Computed values

Within PET-OMAD-S (machine-learned potential), Zn5Se2Te3 (space group I-4m2) is found to have a volume of 25.7 Å³ per atom.
Within HISS+SOC, HgCuAuSiS4 (space group I-4, No. 82) is found to have a volume of 20.3 Å³ per atom.
Ga2AuLa (space group R-3m, No. 166) (under biaxial strain of +1.5% in the (0001) plane) was studied in r²SCAN, where its volume equals 22.5 Å³ per atom.
Within LDA, Pb2SrBaO6 (space group I-42m, No. 121) is found to have a volume of 15.1 Å³ per atom.